Calculations on cyclo[CCH$_2$CH$_2$CHCHCH$_2$CH$_2$CH] adsorbed on Rh (211) pre-dosed with 15.0 O per nm² (1.07 nm² of surface per periodic cell) with rev-vdW-DF2 (remark: the surface itself rearranges; the search may have missed a lower arrangement of the layer) yield a minimum bond length from adsorbed-species carbon to surface rhodium of 2.04 angstrom and a largest C-C bond length inside the adsorbate of 1.56 angstrom.